Calculated properties

Crystal; Space group; Case; Theory; Remark; Surface energy [J/m2]; measured
TaW4Mo4; I4/mmm; (100) surface, 9.5 Å film; HSE12s; doubtful: it includes the strain energy of another functional's geometry; 4.14; -
FeSi2Zr2 (010); C2/m; 7.7 Å film; r2SCAN; doubtful: the cells may be in different spin or electronic states, so their differences needn't come from the stated change; 2.30; -
FeIr4Zn (110); P4/mmm; 7.6 Å film; MACE-MPA-0 (machine-learned potential); not the ground state; 2.33; -
ZnSe; Pmmn; (010) surface, 12.3 Å film; r2SCAN; -; 0.23; ZnSe (F-43m): surface energy 0.6 J/m² ((110) face, fracture energy, fracture experiments)